DFT results

Compound & System & Theory & Remark & Intrinsic-atomic-orbital (IAO) charge of O (ground state) [e] \\
\hline
amorphous ZrO2 on amorphous Al2O3 & O atom (bonded to 3 Zr at 2.00 to 2.14 Å; 2.8 Å from the defect's centre; 4.2 Å into the amorphous ZrO2 from the interface) at an O vacancy (charge 0; 5.6 Å into the amorphous ZrO2 from the interface) in a stack & HSE06 & one small model of the interface & -0.74 \\
SiO$_2$/Si(001) stack under +1.5% biaxial strain (tensile) & O atom (bonded to 2 Si at 1.63 to 1.70 Å with an angle of 148°; 2.2 Å from the defect's centre; 1.8 Å into the Si from the interface) at a Si vacancy (charge 0; 2.1 Å into the Si from the interface) in a stack & HSE06 & one small model of the interface; atoms move off their sites & -0.90 \\